Calculated properties

The initial uptake of methoxo(methyl)bis(methylcyclopentadienyl)hafnium after the inhibitor acetylacetone (enol) (100 Pa; a layer with a one-molecule gap in each cell wherever it stays) on bare Cu(111) surface relative to amorphous SiO2 with 4.1 OH nm⁻² (precursor partial pressure 10 Pa) was studied in transition-state theory on rev-vdW-DF2//r²SCAN+rVV10 (no better than guessing on published processes) (remark: this method missed its lab check on sticking probabilities; first steps on ideal surfaces, not a film's selectivity; one patch of a glass that a learned potential made; the limits are for a further step that takes 1 s or no time; the reference surface relaxed to a lower form; the slab has a lower form; this approach missed its lab check on selectivity; uptake on Cu(111) is rough), where its lower limit of log10 of the uptake rate on Cu(111) over that on SiO2 (150 °C) equals -11.7, its lower limit of log10 of the uptake rate on Cu(111) over that on SiO2 (250 °C) equals -10.0, its lower limit of log10 of the uptake rate on Cu(111) over that on SiO2 (350 °C) equals -8.3, its upper limit of log10 of the uptake rate on Cu(111) over that on SiO2 (150 °C) equals -3.4, its upper limit of log10 of the uptake rate on Cu(111) over that on SiO2 (250 °C) equals -3.3 and its upper limit of log10 of the uptake rate on Cu(111) over that on SiO2 (350 °C) equals -2.7.